DFT results

With r²SCAN, we obtain for the Sc-Mg-In compound Sc4Mg3In (space group #166) an elastic constant (C11) of 127 GPa, an elastic constant (C12) of 31.4 GPa, an elastic constant (C13) of 14.7 GPa, an elastic constant (C33) of 144 GPa, an elastic constant (C44) of 31.8 GPa and an elastic constant (C14) of -24.3 GPa. Calculations on Ca2Zn2Ge (calcium zinc germanide) (space group #12) with r²SCAN yield an elastic constant (C11) of 87.9 GPa, an elastic constant (C12) of 30.9 GPa, an elastic constant (C13) of 24.8 GPa, an elastic constant (C22) of 92.8 GPa, an elastic constant (C23) of 33.1 GPa and an elastic constant (C33) of 81.7 GPa. With r²SCAN, we obtain for Ag7IrF12 (silver iridium fluoride) (space group #2) an elastic constant (C44) of 8.7 GPa, an elastic constant (C55) of 8.7 GPa, an elastic constant (C66) of 11.6 GPa, an elastic constant (C14) of -1.9 GPa, an elastic constant (C15) of 5.5 GPa and an elastic constant (C16) of -4.2 GPa. Calculations on the Mn-Co compound Mn9Co7 (space group #221) with r²SCAN yield an elastic constant (C11) of 277 GPa, an elastic constant (C12) of 119 GPa and an elastic constant (C44) of 129 GPa.